When YScGaN3 (space group P3m1) is calculated with PBEsol, the hole effective mass (harmonic mean over directions) is 0.627 m_0, the G_Hill is 84.44 GPa, the Young's modulus E in the Hill approximation is 221.4 GPa, the c11 is 352.3 GPa and the c12 is 137.8 GPa.